Computed values

PBEsol ΔSCF on HSE06 geometries gives a Hf atom (bonded to 1 H at 1.97 Å, 5 O at 1.98 to 2.36 Å and 1 Si at 2.79 Å; bonded to the added H; 1.3 Å into the amorphous HfO2 from the interface) at an O vacancy with added H (charge -1; 1.6 Å into the amorphous HfO2 from the interface) in a stack of amorphous HfO2 on amorphous SiO2 (remark: atoms' shifts narrowly missed their lab check; one small model of the interface; includes a wider rearrangement of the stack; atoms move off their sites; the frozen core made Hf's shifts 21% too large in test molecules) a core-level Hf 4f binding-energy shift (relative to the mean line inside the amorphous HfO2 without the defect) of -0.82 eV, an initial-state part of the Hf 4f shift (relative to the mean line inside the amorphous HfO2 without the defect) of -0.68 eV and a final-state (screening) part of the Hf 4f shift (relative to the mean line inside the amorphous HfO2 without the defect) of -0.14 eV.